DFT results

r²SCAN gives Ba8EuB6N12 (space group Pm-3m) a n(B 2p) per atom summed over filled states of 1.5, a barycentre of the filled part of the B 2p band referenced to the valence band edge Ev of -4.91 eV, a n(N 2p) per atom summed over filled states of 4.3 and a barycentre of the filled part of the N 2p band referenced to the valence band edge Ev of -4.13 eV. r2SCAN+rVV10 predicts that CoRuSe2 (space group P-4m2) has a n(Co 3d) per atom summed over filled states of 7.9, a centroid of the occupied Co 3d PDOS (EF = 0) of -1.97 eV, a n(Ru 4d) per atom summed over filled states of 7.2, a centroid of the occupied Ru 4d PDOS (EF = 0) of -3.34 eV, a n(Se 4p) per atom summed over filled states of 4.2 and a centroid of the occupied Se 4p PDOS (EF = 0) of -5.12 eV. r²SCAN predicts that TiV2Sn (space group P42/mmc) has a n(Sn 5p) per atom summed over filled states of 3.3 and a centroid of the occupied Sn 5p PDOS (EF = 0) of -3.37 eV. r²SCAN gives LaGeN2 (space group C2/c) a n(La 5d) per atom summed over filled states of 1.4, a barycentre of the filled part of the La 5d band referenced to the valence band edge Ev of -2.66 eV, a n(La 4f) per atom summed over filled states of 0.2, a barycentre of the filled part of the La 4f band referenced to the valence band edge Ev of -1.80 eV, a n(Ge 4s) per atom summed over filled states of 1.0 and a barycentre of the filled part of the Ge 4s band referenced to the valence band edge Ev of -8.27 eV.